First-principles data

| crystal | space group | functional | formation energy [eV per atom] |
|---|---|---|---|
| AlNaO₄Sn | I4̄, tetragonal | TM | -2.12 |